Simulation summary

ScMg₃ [P6₃/mmc, #194] | LDA | V/N: 21.4 Å3/atom
Ta3W2Nb [Cmm2] | PBEsol | V/N: 16.9 Å3/atom